crystal & symmetry & theory & remark & calculated onset above band gap [eV] & onset of direct absorption at 10 per μm [eV] & direct absorption at 589 nm [per μm] & efficiency of an ideal solar cell 0.5 μm thick by direct absorption [%] \\
\hline
Na2SrNp2O7 & I4/mmm & r²SCAN shifted to the HSE06 gap & - & 0.45 & 3.27 & 0.00 & 3.8 \\
BaAgScSe3 & Cmcm & r²SCAN+rVV10 shifted to the HSE06 gap & - & 0.31 & 2.88 & 1.8 & 16.5 \\
tetragonal CsK2AuO & P4/mmm & r²SCAN+rVV10 shifted to the HSE06 gap & - & 0.27 & 3.39 & 5.7 & 22.0 \\
Cs2RbGa9 & I-4m2 & r²SCAN shifted to the HSE06 gap & - & 0.23 & 0.95 & 62 & 13.8 \\
ZnFeSnO4 & Imma & r²SCAN+U shifted to the HSE06 gap & - & 1.82 & 3.86 & 0.52 & 8.4 \\
orthorhombic K2CmF6 & Immm & r²SCAN shifted to the HSE06 gap & - & 0.45 & 3.98 & 0.00 & 6.4 \\
tetragonal Pr4NdN5 & I4 & r²SCAN shifted to the HSE06 gap & 4f levels left out & 0.01 & 1.26 & 26 & 21.3 \\
monoclinic K2MgNpSe4 & P2/m & r²SCAN+rVV10 shifted to the HSE06 gap & - & 0.37 & 2.97 & 0.00 & 10.8 \\